Simulation summary

Task: estimate the DFT (r2SCAN) result for Th2ScCPO2 in R3m.
Answer: shear modulus 67 GPa and tensile modulus 172 GPa

Task: estimate the DFT (PBEsol) result for Ti2WMn2C2 in I4/mmm.
Answer: shear modulus 142 GPa and tensile modulus 356 GPa

Q: What does DFT (r2SCAN) give for Cr3MnSi4 in R3?
A: The shear modulus is 108 GPa and the tensile modulus is 264 GPa.

Task: estimate the DFT (r2SCAN) result for Mn3Co in P4/mmm.
Answer: shear modulus 72 GPa and tensile modulus 176 GPa

Q: What does DFT (r2SCAN) give for Ba3SrAl2Os2O12 in Pn-3m?
A: The shear modulus is 105 GPa and the tensile modulus is 264 GPa.

Q: What does DFT (r2SCAN) give for Ta2VFe4Al in P4/mmm?
A: The shear modulus is 101 GPa and the tensile modulus is 257 GPa.

Q: What does DFT (r2SCAN) give for TaAu2 in I4/mmm?
A: The shear modulus is 51 GPa and the tensile modulus is 139 GPa.

Q: What does r²SCAN+rVV10 give for P2O5 in P2_1/m?
A: The shear modulus is 27 GPa and the tensile modulus is 65 GPa.
In experiments on P2O5 (amorphous), the shear modulus is 12.1 GPa and the Young's modulus is 31.3 GPa (293 K).

Q: What does DFT (r2SCAN) give for WFe3Co8Ga4 in P4/mmm?
A: The shear modulus is 101 GPa and the tensile modulus is 261 GPa.

Task: estimate the DFT (r2SCAN) result for AgMg2Ga2NOF12 in Cm.
Answer: shear modulus 35 GPa and tensile modulus 88 GPa

Task: estimate the DFT (r2SCAN) result for MoFeSi in Pnma.
Answer: shear modulus 101 GPa and tensile modulus 260 GPa

Task: estimate the DFT (r2SCAN) result for CaLuCo2C2 in P-4m2.
Answer: shear modulus 61 GPa and tensile modulus 154 GPa